| Compound | Symmetry | Case | Functional | Remark | Result |
|---|---|---|---|---|---|
| HfZrCS | P-6m2 | N substituting for C, 1 in 8 | DFT-HSE06 | - | DOS within ~0.4 eV of EF 0.206 states/eV per atom |
| cubic La₃Sb | Pm3̄m | neutral interstitial N atom (Nᵢ), 32-atom simulation cell, Sb-rich chemical potentials | DFT-HSE06 | doubtful: it includes the strain energy of another functional's geometry | E_form -2.10 eV |
| Ta₂Te₃ | - | substitutional S on the Te site (S(Te)) (site 1 of 3) in a sheet, 1-in-18 replacement | DFT-HSE06 | - | DOS within ~0.4 eV of EF 0.193 states/eV per atom |
| orthorhombic Zn₆SSe₅ | Pmm2 | neutral vacancy on the Se sublattice (V(Se)) (site 3 of 3), 24-atom simulation cell | DFT-HSE06 | - | mean outward displacement of first-shell atoms from the defect site -0.275 Å; largest atomic shift in the host crystal 0.606 Å |
| tetragonal Ta₂Mo | I4/mmm | - | rMS-RPBEl | doubtful: it includes the strain energy of another functional's geometry | heat of formation -0.15 eV/atom |
| orthorhombic Ta₃NbP₄ | Pmm2 | neutral vacancy on the P sublattice (V(P)) (site 2 of 4), 32-atom simulation cell | HSE12s | - | DOS within ~0.4 eV of EF 0.224 states/eV per atom |
| trigonal Nb₃TiC₂Ge₂ | P3m1 | neutral native C interstitial (Cᵢ), 32-atom simulation cell | DFT-HSE06 | - | DOS within ~0.4 eV of EF 0.340 states/eV per atom |
| orthorhombic Ru₃Ga₂Al(010) slab | Cmmm | film thickness 19.0 Å | DFT-r2SCAN | - | vacuum work function 4.67 eV |
| A15 Nb₃In | - | substitutional Mo on the Nb site (Mo(Nb)), 1-in-24 replacement | DFT-HSE06 | doubtful: it includes the strain energy of another functional's geometry | energy of substitution 0.07 eV |
| Ga4Se3S | Pmc21 | sheet, 1 layer | r²SCAN-L | doubtful: it includes the strain energy of another functional's geometry | heat of formation -0.67 eV/atom |
| monoclinic KAlS₂ | C2/c | - | DFT-r2SCAN | - | electron effective mass m* 0.35 m_e |
| tetragonal La₄YIn₅ | P4/mmm | - | rev-vdW-DF2 | doubtful: it includes the strain energy of another functional's geometry | heat of formation -0.54 eV/atom |
| trigonal YScAu₂Ga₂(112̄0) slab | P3̄m1 | film thickness 8.8 Å | DFT-PBEsol | - | surface energy γ 1.59 J/m^2 |
| tetragonal Y₃CuZn₂(101) slab | P4/mmm | film thickness 9.9 Å | HISS | doubtful: it includes the strain energy of another functional's geometry | surface energy γ 1.42 J/m^2 |
| monoclinic Cs₄IrO₄(010) slab | C2/m | film thickness 13.3 Å | DFT-HSE06 | - | E_vac − E_CBM 1.89 eV |
| tetragonal MgScPd₆ | P4/mmm | - | DFT-HSE06 | - | DOS within ~0.4 eV of EF 0.586 states/eV per atom |
| tetragonal BaSr₃CaZn | I4/mmm | - | MS-B86bl | doubtful: it includes the strain energy of another functional's geometry | heat of formation -0.03 eV/atom |
| hexagonal Sc₄InSnC₂(112̄0) slab | P6̄m2 | film thickness 6.6 Å | vdW-DF3-opt2 | - | vacuum work function 3.13 eV |
| orthorhombic Nb₃W₃Mo₂ | Immm | - | r²SCAN+D3(BJ)-ATM | - | DOS within ~0.4 eV of EF 0.494 states/eV per atom |
| β-selenium dioxide | - | substitutional As on the Se site (As(Se)) (site 1 of 2), 1-in-8 replacement | DFT-PBEsol | - | total spin magnetic moment of the cell 1 Bohr magnetons; max. atomic spin moment ms 0.350 Bohr magnetons |
| tetragonal GeSiO₄(001) slab | P4̄2₁m | film thickness 11.2 Å | DFT-PBEsol | - | calculated VBM–CBM gap 1.02 eV |
| trigonal Ba₃Fe₂InO₉ | P3̄m1 | neutral vacancy on the Ba sublattice (V(Ba)) (site 1 of 2), 30-atom simulation cell | PBEsol+DMFT | - | largest persistent d-electron local moment in the paramagnet 3.125 Bohr magnetons; largest unscreened (instantaneous) d-shell local moment 3.361 Bohr magnetons |
| rhombohedral Cu₃Al₂ | R3̄m | - | DFT-r2SCAN | - | cell volume per atom 13.1 Å^3/atom |
| tetragonal Ni₂AuIn(100) slab | I4̄m2 | film thickness 7.6 Å | DFT-HSE06 | doubtful: it includes the strain energy of another functional's geometry | surface energy γ 1.47 J/m^2 |